{"formula": "the gas-phase ligand exchange ReF6 + SiH2I2 → ReF5I + SiH2FI", "xc": "transition-state theory with Eckart tunneling on ωB97M-V//ωB97X-D3(BJ)", "remark": "not checked against measurements; strong spin-orbit coupling is left out", "log10 of the per-collision reaction probability at 100 °C in the high-pressure limit": -20.0, "log10 of the per-collision reaction probability at 200 °C in the high-pressure limit": -17.1, "log10 of the per-collision reaction probability at 300 °C in the high-pressure limit": -15.1, "log10 of the per-collision reaction probability at 400 °C in the high-pressure limit": -13.7}
{"formula": "gas-phase reaction Rh(Me-amd)(CO)2 + O → Rh(CH3NC(CH2)NCH3)(CO)2 + OH", "case": "Me-amd: N,N'-dimethylacetamidinate", "xc": "transition-state theory with Eckart tunneling on ωB97M-V//ωB97X-D3(BJ)", "remark": "not checked against measurements; overstated, as the saddle lies below the reactants", "log10 of the per-collision reaction probability at 100 °C in the high-pressure limit": -1.3, "log10 of the per-collision reaction probability at 200 °C in the high-pressure limit": -2.0, "log10 of the per-collision reaction probability at 300 °C in the high-pressure limit": -2.3, "log10 of the per-collision reaction probability at 400 °C in the high-pressure limit": -2.6}
{"formula": "the gas-phase protolysis Rh(CH2CHCHCH2)Cp + CH3C(O)OH → Rh(CH2CHCHCH2)(CH3C(O)O) + CpH", "xc": "transition-state theory with Eckart tunneling on ωB97M-V//ωB97X-D3(BJ)", "remark": "this method missed its lab check on rates", "log10 of the per-collision reaction probability at 100 °C in the high-pressure limit": -22.0, "log10 of the per-collision reaction probability at 200 °C in the high-pressure limit": -18.7, "log10 of the per-collision reaction probability at 300 °C in the high-pressure limit": -16.5, "log10 of the per-collision reaction probability at 400 °C in the high-pressure limit": -14.9}